Calculated properties

Q: What does GGA-PBEsol give for Sc4Ir2Rh in R-3m?
A: The elastic stiffness constant C33 is 181.7 GPa, the elastic stiffness constant C44 is 61.38 GPa, the Poisson's ratio (Voigt–Reuss–Hill average) is 0.334, the vL (polycrystal) is 4.808 km/s, the transverse wave speed cT in a polycrystalline solid is 2.403 km/s and the elastic-constant Debye temperature TD is 305.4 K.

Q: What does GGA-PBEsol give for MgLaNi2As2 in P-3m1?
A: The elastic stiffness constant C33 is 148.8 GPa, the elastic stiffness constant C44 is 56.55 GPa, the Poisson's ratio (Voigt–Reuss–Hill average) is 0.286, the vL (polycrystal) is 5.154 km/s, the transverse wave speed cT in a polycrystalline solid is 2.823 km/s and the elastic-constant Debye temperature TD is 365.3 K.

Task: estimate the GGA-PBEsol result for tetragonal Co₄NiAl₅ in P4/mmm.
Answer: elastic stiffness constant C33 224.2 GPa, elastic stiffness constant C44 148.7 GPa, Poisson's ratio (Voigt–Reuss–Hill average) 0.281, vL (polycrystal) 7.121 km/s, transverse wave speed cT in a polycrystalline solid 3.933 km/s and elastic-constant Debye temperature TD 580.4 K

Q: What does HSE06 hybrid DFT give for tetragonal CrRu₂Zn in P4/mmm?
A: The elastic stiffness constant C33 is 305.2 GPa, the elastic stiffness constant C44 is 128.6 GPa and the Poisson's ratio (Voigt–Reuss–Hill average) is 0.303.